First-principles data

Task: estimate the r²SCAN result for BaNd2CoS5 (I4/mcm).
Answer: formation enthalpy -2.0 eV/atom

Task: estimate the r2SCAN+U result for Sr2Co(BO3)2 (C2/m).
Answer: ratio of bulk to shear moduli (K/G) 2.26, longitudinal sound velocity 6.17 km s⁻¹, shear wave velocity 3.25 km s⁻¹, Debye-averaged speed of sound 3.64 km s⁻¹, θD 481 K and minimum lattice thermal conductivity κ_min 1.4 W m-1 K-1